Computed values

the N-for-O substitution in amorphous Ga-Zn oxide with 1 Ga to every 2 Zn (O site with d(O–Ga) = 1.77 Å and d(O–Zn) = 1.90, 1.96 Å in the defect-free cell) was studied in r2SCAN meta-GGA (remark: a learned potential made the glass; not checked against measurements, and a related check on crystals missed; a single hole may be bound too weakly; one site in one model), where its (1+/0) level's depth below the conduction band minimum equals 0.79 eV, its (0/1-) level's depth below the conduction band minimum equals 0.47 eV, its (1+/0) level relative to the valence band maximum equals 0.77 eV and its (0/1-) level relative to the valence band maximum equals 1.08 eV.